First-principles data

PtLa2Si6 (Amm2); PBEsol; density of states within about 0.2 eV of the Fermi level: 0.355 states/eV per atom